First-principles data

* monoclinic InGa₂Al₃N₆ (#8): PET-OMat-S (machine-learned potential) heat of formation -0.85 eV/atom